Simulation summary

PBEsol on HSE06 geometries run on monoclinic hafnium(IV) oxide, complex of substitutional N on the O site and substitutional N on the O site, charge +2, spin 1, on the O site with 3 Hf at a mean 2.08 Å and the O site with 3 Hf at a mean 2.08 Å, about C1 symmetry, nucleus: Hf with 5 O at 2.01 to 2.16 Å and 2 N at 2.22 to 2.35 Å, 2.22 Å from the atom with the most spin (remark: the isotropic part lacks core polarization) finished: A_iso(¹⁷⁷Hf) = -9.13 MHz, dipolar ¹⁷⁷Hf hyperfine coupling constant T (A∥ = a_iso + 2T) = 4.69 MHz